Calculations on the (111) surface of ZrNi4In [F-43m] (ending in half a plane of In over Ni) with DFT (r2SCAN) yield a work function of 4.31 eV.
With r2SCAN+U, we obtain for AgCoPtO4(001) [Imma] (top layer a half-occupied layer of Ag, then 2 O) a work function of 5.18 eV.
Calculations on hexagonal Laves phase SmOs2(0001) (top layer Os, then Sm) with DFT (r2SCAN) yield a work function of 3.03 eV.
With DFT (r2SCAN), we obtain for Y5Ge4(110) [Cmce] (top layer Y, then Y and Ge) a work function of 2.66 eV.
Calculations on SrAu2Si2(103) [I4/mmm] (top layer Au, then Si) with DFT (r2SCAN) yield a work function of 3.93 eV.
Calculations on Sm9Ga4(100) [I4/m] (top layer a half-occupied layer of Sm, then Sm and SmGa) with DFT (r2SCAN) yield a work function of 3.26 eV.
With DFT (r2SCAN), we obtain for AlB2-type chromium diboride(10-11) (top layer B, then Cr) a work function of 4.94 eV. Experimentally, CrB2 (P6/mmm) has a work function of 3.18 eV (extrapolated to 0 K from linear high-temperature dependence).
Calculations on the (001) surface of Y5Mg4Pd [P4/mmm] (ending in Mg over Y, Mg, Y and Mg) with DFT (r2SCAN) yield a work function of 3.43 eV.
Calculations on the (110) surface of EuC2 [I4/mmm] (ending in EuC2 over EuC2) with DFT (r2SCAN) yield a work function of 2.87 eV.
Calculations on FeTi2(PO4)3(10-11) [R-3c] (top layer a half-occupied layer of PO2, then O) with DFT (r2SCAN) yield a work function of 5.80 eV.
With DFT (r2SCAN), we obtain for TiNb5C5(010) [C2/m] (top layer TiNb5C5, then TiNb5C5) a work function of 3.73 eV.
Calculations on BaPtZnSn2(001) [P4/nmm] (top layer Ba, then Sn) with DFT (r2SCAN) yield a work function of 2.09 eV.